Computed values

Compound & Symmetry & Case & Theory & Result \\
\hline
InAlPSb & P3m1, no. 156 & (11-20) surface, film thickness 10.6 Å & PBEsol & calculated min. direct gap 1.038 eV \\
HfIrCoAl & F-43m & - & LDA & near-Fermi-level density of states (DOS, window half-width ≈ 0.2 eV) 0.655 states/eV per atom; average v$_F$ 3.144 10⁵ m/s; spin polarization P close to the Fermi level -12.25 %; maximum local spin moment 0.569 μB \\